Computed values

Substitutional phosphorus on the nitrogen site complexed with a nitrogen vacancy defect (P_{N}–Vac_{N}) in wurtzite GaN (P6₃mc) (charge 0, spin 1/2, about Cs symmetry, nucleus: Ga with 4 N at 1.93 to 1.94 Å, 6.19 Å from the atom with the most spin) was studied in DD-PBE0 on HSE06 geometries (remark: the isotropic part lacks core polarization), where its isotropic ⁶⁹Ga hyperfine coupling a equals 60.1 MHz and its axial ⁶⁹Ga hyperfine coupling b (A∥ = a + 2b) equals 4.92 MHz.

Substitutional silicon on the gallium site complexed with a gallium vacancy defect (Si_{Ga}–Vac_{Ga}) in monoclinic Ga₂O₃ (charge -1, spin 1/2, on the Ga site with 4 O at a mean 1.84 Å and the Ga site with 4 O at a mean 1.84 Å, about Cs symmetry, nucleus: Ga with 4 O at 1.84 Å, 4.24 Å from the atom with the most spin) was studied in DD-PBE0 on HSE06 geometries (remark: this charge is never the stable one; the isotropic part lacks core polarization), where its isotropic ⁶⁹Ga hyperfine coupling a equals 6.86 MHz and its axial ⁶⁹Ga hyperfine coupling b (A∥ = a + 2b) equals 3.15 MHz.

Within DD-PBE0 on HSE06 geometries, substitutional lithium on the zinc site complexed with substitutional silicon on the gallium site (Li_{Zn}–Si_{Ga}) in InGaZnO₄ (P2/m) (Ga and Zn ordered in rows, charge +1, spin 1/2, about C1 symmetry, nucleus: Ga with 5 O at 1.87 to 2.08 Å, 1.92 Å from the atom with the most spin) (remark: the isotropic part lacks core polarization) is found to have an isotropic ⁶⁹Ga hyperfine coupling a of -81.5 MHz and an axial ⁶⁹Ga hyperfine coupling b (A∥ = a + 2b) of -1.07 MHz.